Computed values

gaseous Si(OMe) (name: methoxosilicon) was studied in binary-encounter-Bethe (BEB) theory on Hartree-Fock orbitals with an ωB97M-V threshold (remark: not checked against measurements), where its maximum total electron ionization cross section σ_max equals 8.01 Å² and its electron energy at the ionization cross section maximum equals 66 eV.
gaseous Sn(vinyl)4 (name: tetravinyltin) was studied in binary-encounter-Bethe (BEB) theory on Hartree-Fock orbitals with an ωB97M-V threshold (remark: not checked against measurements), where its maximum total electron ionization cross section σ_max equals 23.4 Å² and its electron energy at the ionization cross section maximum equals 69 eV.
gaseous ScHCl2 (name: dichlorohydridoscandium) was studied in binary-encounter-Bethe (BEB) theory on Hartree-Fock orbitals with an ωB97M-V threshold (remark: not checked against measurements; Hartree-Fock's electronic state may differ from DFT's), where its maximum total electron ionization cross section σ_max equals 10.0 Å² and its electron energy at the ionization cross section maximum equals 68 eV.
gaseous SiH3(OMe) (name: methoxysilane) was studied in binary-encounter-Bethe (BEB) theory on Hartree-Fock orbitals with an ωB97M-V threshold (remark: not checked against measurements), where its maximum total electron ionization cross section σ_max equals 8.19 Å² and its electron energy at the ionization cross section maximum equals 77 eV.
Within binary-encounter-Bethe (BEB) theory on Hartree-Fock orbitals with an ωB97M-V threshold, gaseous InMe2(GeH3) (name: (germyl)dimethylindium) (remark: not checked against measurements) is found to have a maximum total electron ionization cross section σ_max of 14.9 Å² and an electron energy at the ionization cross section maximum of 67 eV.
Within binary-encounter-Bethe (BEB) theory on Hartree-Fock orbitals with an ωB97M-V threshold, gaseous HOCl (name: hypochlorous acid) is found to have a maximum total electron ionization cross section σ_max of 4.92 Å².
Within binary-encounter-Bethe (BEB) theory on Hartree-Fock orbitals with an ωB97M-V threshold, gaseous ZrCl(NH2) (name: amidochlorozirconium) (remark: not checked against measurements; Hartree-Fock's electronic state may differ from DFT's; a ground state's spin is unsure) is found to have a maximum total electron ionization cross section σ_max of 11.0 Å² and an electron energy at the ionization cross section maximum of 66 eV.
gaseous PhPO3H2 (name: phenylphosphonic acid) was studied in binary-encounter-Bethe (BEB) theory on Hartree-Fock orbitals with an ωB97M-V threshold (remark: not checked against measurements), where its maximum total electron ionization cross section σ_max equals 18.7 Å² and its electron energy at the ionization cross section maximum equals 84 eV.
Within binary-encounter-Bethe (BEB) theory on Hartree-Fock orbitals with an ωB97M-V threshold, gaseous As(O)H (name: hydridooxoarsenic) (remark: not checked against measurements) is found to have a maximum total electron ionization cross section σ_max of 5.34 Å² and an electron energy at the ionization cross section maximum of 74 eV.
gaseous VO (name: vanadium monoxide) was studied in binary-encounter-Bethe (BEB) theory on Hartree-Fock orbitals with an ωB97M-V threshold (remark: not checked against measurements; Hartree-Fock's electronic state may differ from DFT's), where its maximum total electron ionization cross section σ_max equals 5.26 Å² and its electron energy at the ionization cross section maximum equals 75 eV.
gaseous TiBr (name: titanium monobromide) was studied in binary-encounter-Bethe (BEB) theory on Hartree-Fock orbitals with an ωB97M-V threshold (remark: not checked against measurements; Hartree-Fock's electronic state may differ from DFT's), where its maximum total electron ionization cross section σ_max equals 8.68 Å² and its electron energy at the ionization cross section maximum equals 56 eV.
Within binary-encounter-Bethe (BEB) theory on Hartree-Fock orbitals with an ωB97M-V threshold, gaseous CaCl (name: calcium monochloride) (remark: not checked against measurements) is found to have a maximum total electron ionization cross section σ_max of 8.35 Å² and an electron energy at the ionization cross section maximum of 45 eV.
gaseous IrCp(chd) (name: (1,3-cyclohexadiene)(cyclopentadienyl)iridium) was studied in binary-encounter-Bethe (BEB) theory on Hartree-Fock orbitals with an ωB97M-V threshold (remark: not checked against measurements; Hartree-Fock's electronic state may differ from DFT's), where its maximum total electron ionization cross section σ_max equals 31.0 Å² and its electron energy at the ionization cross section maximum equals 74 eV.
gaseous Cu(OH)(dmap) (name: (1-dimethylamino-2-propoxo)(hydroxo)copper) was studied in binary-encounter-Bethe (BEB) theory on Hartree-Fock orbitals with an ωB97M-V threshold (remark: not checked against measurements; Hartree-Fock's electronic state may differ from DFT's), where its maximum total electron ionization cross section σ_max equals 19.8 Å² and its electron energy at the ionization cross section maximum equals 89 eV.
Within binary-encounter-Bethe (BEB) theory on Hartree-Fock orbitals with an ωB97M-V threshold, gaseous SiBr2I2 (name: dibromodiiodosilane) (remark: not checked against measurements) is found to have a maximum total electron ionization cross section σ_max of 20.1 Å² and an electron energy at the ionization cross section maximum of 58 eV.
Within binary-encounter-Bethe (BEB) theory on Hartree-Fock orbitals with an ωB97M-V threshold, gaseous CH2=CHCN (name: acrylonitrile) is found to have a maximum total electron ionization cross section σ_max of 7.29 Å².
Within binary-encounter-Bethe (BEB) theory on Hartree-Fock orbitals with an ωB97M-V threshold, gaseous Ta(iPr)F4 (name: tetrafluoro(isopropyl)tantalum) (remark: not checked against measurements; Hartree-Fock's electronic state may differ from DFT's) is found to have a maximum total electron ionization cross section σ_max of 14.2 Å² and an electron energy at the ionization cross section maximum of 98 eV.
gaseous TiF4(NH3) (name: amminetetrafluorotitanium) was studied in binary-encounter-Bethe (BEB) theory on Hartree-Fock orbitals with an ωB97M-V threshold (remark: not checked against measurements; Hartree-Fock's electronic state may differ from DFT's), where its maximum total electron ionization cross section σ_max equals 9.02 Å² and its electron energy at the ionization cross section maximum equals 116 eV.
Within binary-encounter-Bethe (BEB) theory on Hartree-Fock orbitals with an ωB97M-V threshold, gaseous AlH(SiMe3) (name: hydrido(trimethylsilyl)aluminium) (remark: not checked against measurements) is found to have a maximum total electron ionization cross section σ_max of 16.5 Å² and an electron energy at the ionization cross section maximum of 62 eV.
gaseous Li(O2CH) (name: (formato)lithium) was studied in binary-encounter-Bethe (BEB) theory on Hartree-Fock orbitals with an ωB97M-V threshold (remark: not checked against measurements), where its maximum total electron ionization cross section σ_max equals 6.15 Å² and its electron energy at the ionization cross section maximum equals 90 eV.
Within binary-encounter-Bethe (BEB) theory on Hartree-Fock orbitals with an ωB97M-V threshold, gaseous IrCp(C2H4) (name: (cyclopentadienyl)(ethylene)iridium) (remark: not checked against measurements; Hartree-Fock's electronic state may differ from DFT's) is found to have a maximum total electron ionization cross section σ_max of 22.5 Å² and an electron energy at the ionization cross section maximum of 73 eV.
Within binary-encounter-Bethe (BEB) theory on Hartree-Fock orbitals with an ωB97M-V threshold, gaseous ZnCl2(NHMe2) (name: dichloro(dimethylamine)zinc) (remark: not checked against measurements) is found to have a maximum total electron ionization cross section σ_max of 16.9 Å² and an electron energy at the ionization cross section maximum of 76 eV.
gaseous Al(SiH3) (name: (silyl)aluminium) was studied in binary-encounter-Bethe (BEB) theory on Hartree-Fock orbitals with an ωB97M-V threshold (remark: not checked against measurements), where its maximum total electron ionization cross section σ_max equals 9.29 Å² and its electron energy at the ionization cross section maximum equals 48 eV.
gaseous Mo(NH2)3 (name: triamidomolybdenum) was studied in binary-encounter-Bethe (BEB) theory on Hartree-Fock orbitals with an ωB97M-V threshold (remark: not checked against measurements; Hartree-Fock's electronic state may differ from DFT's), where its maximum total electron ionization cross section σ_max equals 13.0 Å² and its electron energy at the ionization cross section maximum equals 76 eV.